First-principles data

According to MACE-MPA-0 (machine-learned potential), β-Sn (+1.6% isotropic strain within the (100) plane) has a lowest optical phonon frequency at Γ (imaginary shown as negative) of 45.82 cm⁻¹.

At the HSE06 level, Zn2AgCuRb2Se4 (C2/m) (-1.6% [100] uniaxial strain) shows a computed electronic band gap of 2.7 eV.

At the rSCAN level, Zn2MgS3 (P3m1) shows a computed smallest valence-to-conduction band gap at the same k-point of 2.902 eV.

According to PBEsol, ordered Ba0.5Ca0.5Zn0.5Mg0.5 (F-43m) has an atomic volume of 31 Å3/atom.

According to HISS+SOC, hexagonal TaSi2 has a computed electronic band gap of 0.0 eV. Measurements on TaSi2 (P6422) find a band gap of 0 eV (a metal, no gap).

At the TM level, ordered Hg0.25Mg0.75Te0.25Se0.75 (Amm2) shows an atomic volume of 28 Å3/atom.

According to PBEsol, Ga2Al3As5 (Cm) (-2.4% uniaxial strain along [100]) has a strain-induced change in total energy of 5.096 meV atom⁻¹ and a uniaxial stress (+ tensile, − compressive) of -2.979 GPa.

At the LDA level, SnRe3 (Pm-3n) shows an atomic volume of 16 Å3/atom.